Computed values

GW (G0W0@PBEsol) run on SnSi11 (Pmm2, no. 25) (remark: doubtful: the step to a band edge, which was taken from another method's bands, may not hold here) finished: calculated minimum direct band gap = 0.733 eV
RPBE run on AgCrSeTe (R3m), at 8 GPa finished: mean atomic volume = 22.9 A^3/atom
GGA-PBEsol run on ScPb2TaO6 (Pmm2, no. 25), -1% biaxial strain in the (001) plane finished: mean atomic volume = 13.5 A^3/atom
GGA-PBE run on cubic perovskite CaNbO3 finished: density of states within about 0.2 eV of the Fermi energy = 0.248 states/eV per atom, arithmetic mean of the Voigt and Reuss shear moduli = 63.67 GPa, Hill Young's modulus E_H = 170.7 GPa, C11 = 354.4 GPa, C12 = 90.52 GPa, C44 = 37.22 GPa
rVV10 run on TlSe-type In0.5Ga0.5Se, -1.5% biaxial strain in the (100) plane finished: strain energy per atom = 2.588 meV/atom, mean in-plane stress (negative in compression) = -1.024 GPa
PET-OMAD-S (machine-learned potential) run on MoSeTe, sheet, -1.5% uniaxial strain along a shortest lattice vector finished: lowest optical phonon frequency at Γ (imaginary shown as negative) = 134.7 cm^-1
GLLB-SC run on HfO2 (C2/m) finished: calculated electronic band gap = 8.12 eV; vs experiment: HfO2 (phase not stated): band gap = 5.5 eV (approximate)
GGA-PBE run on ordered LiTa0.5Nb0.5O3 (R3, no. 146) (remark: doubtful: it includes the strain energy of another functional's geometry) finished: formation enthalpy = -2.64 eV per atom
PBE+D3(BJ) run on SbGaAs2 (P3m1, no. 156) finished: density of states within about 0.2 eV of the Fermi energy = 0.167 states/eV per atom, mean carrier speed at the Fermi energy = 5.615 10⁵ m/s
MACE-MPA-0 (machine-learned potential) run on Na3As-type rubidium arsenide, +2% biaxial strain in the (0001) plane finished: strain energy per atom = 2.867 meV/atom, mean in-plane stress (negative in compression) = 0.509 GPa
PET-OMat-S (machine-learned potential) run on TlSrLaWO6 (F-43m, no. 216) finished: lowest optical phonon frequency at Γ (imaginary shown as negative) = -146.9 cm^-1
HSE06 run on Ge2ZrTiO6 (R3m) finished: calculated minimum direct band gap = 3.785 eV